First-principles data

According to r2SCAN meta-GGA, Na3As (space group Fm-3m) has an electronic dielectric permittivity εel (r2SCAN meta-GGA) of 7.63.
At the r2SCAN meta-GGA level, BiTeF (space group No. 186) shows an electronic dielectric permittivity εel (r2SCAN meta-GGA) of 8.48.
According to r2SCAN meta-GGA, NaTlW2O8 (space group No. 82) has an electronic dielectric permittivity εel (r2SCAN meta-GGA) of 4.77.
At the r2SCAN meta-GGA level, Tl2Ag2SiS4 (space group Fddd) shows an electronic dielectric permittivity εel (r2SCAN meta-GGA) of 6.99.
At the r2SCAN meta-GGA level, Tl3AlF6 (space group I4/mmm) shows an electronic dielectric permittivity εel (r2SCAN meta-GGA) of 3.14.
At the r2SCAN meta-GGA level, AlSi2O5(OH) (space group P-1) shows an electronic dielectric permittivity εel (r2SCAN meta-GGA) of 2.53.
According to r2SCAN meta-GGA, Pb3(CO3)2F2 (space group No. 5) has an electronic dielectric permittivity εel (r2SCAN meta-GGA) of 3.95.
At the r2SCAN meta-GGA level, Sr2MgPoO6 (space group No. 146) shows an electronic dielectric permittivity εel (r2SCAN meta-GGA) of 3.73.
According to r2SCAN meta-GGA, CaCd(CO3)2 (space group No. 155) has an electronic dielectric permittivity εel (r2SCAN meta-GGA) of 2.84.
At the r2SCAN meta-GGA level, Rb2Ac2SeS3 (space group Pm) shows an electronic dielectric permittivity εel (r2SCAN meta-GGA) of 4.18.
At the r2SCAN meta-GGA level, Rb2Zn3O4 (space group No. 15) shows an electronic dielectric permittivity εel (r2SCAN meta-GGA) of 3.59.
According to r2SCAN meta-GGA, SrCuSF (space group P4/nmm) has an electronic dielectric permittivity εel (r2SCAN meta-GGA) of 4.90.
According to r2SCAN meta-GGA, orthorhombic CaCl2 (space group No. 58) has an electronic dielectric permittivity εel (r2SCAN meta-GGA) of 2.71.
At the r2SCAN meta-GGA level, LiPO2F2 (space group No. 105) shows an electronic dielectric permittivity εel (r2SCAN meta-GGA) of 1.94.
At the r2SCAN meta-GGA level, ZnGeAsP (space group No. 24) shows an electronic dielectric permittivity εel (r2SCAN meta-GGA) of 11.80.
At the r2SCAN meta-GGA level, LaSeBr (space group P21/c) shows an electronic dielectric permittivity εel (r2SCAN meta-GGA) of 5.18.
According to r2SCAN meta-GGA, Cs2HfF6 (space group No. 164) has an electronic dielectric permittivity εel (r2SCAN meta-GGA) of 2.23.
According to r2SCAN meta-GGA, BeCO3 (space group No. 198) has an electronic dielectric permittivity εel (r2SCAN meta-GGA) of 1.86.
At the r2SCAN meta-GGA level, LaAlSiO5 (space group No. 144) shows an electronic dielectric permittivity εel (r2SCAN meta-GGA) of 3.20.
According to r2SCAN meta-GGA, CoPS (space group No. 29) has an electronic dielectric permittivity εel (r2SCAN meta-GGA) of 16.63.
At the r2SCAN meta-GGA level, YHSe (space group No. 187) shows an electronic dielectric permittivity εel (r2SCAN meta-GGA) of 7.81.
At the r2SCAN meta-GGA level, matlockite (PbClF) (space group No. 129) shows an electronic dielectric permittivity εel (r2SCAN meta-GGA) of 4.36.
At the r2SCAN meta-GGA level, bonacinaite (ScAsO4·2H2O) shows an electronic dielectric permittivity εel (r2SCAN meta-GGA) of 2.78.
At the r2SCAN meta-GGA level, BaSrBiSbO6 (space group No. 216) shows an electronic dielectric permittivity εel (r2SCAN meta-GGA) of 4.71.